Computed values

- a-SiO2 slab with 4.1 surface OH per nm², reaction Ru(tmm)(CO)3 → Ru(tmm)(CO)2* + CO (Ru(tmm)(CO)3 = tricarbonyl(trimethylenemethane)ruthenium), cell footprint 1.45 nm², gas pressure set to 10 Pa: transition-state theory on optB88-vdW//r2SCAN+rVV10 (remark: r2SCAN+rVV10 missed its lab check on sticking probabilities; one patch of a glass that a learned potential made; the adsorbed and transition states count from slightly different forms of the surface; the saddle may be that of another motion; the slab has a lower form; with estimated vibrations) log10 k_fwd (k_fwd in s⁻¹, adsorbed reactant) at 250 °C -4.5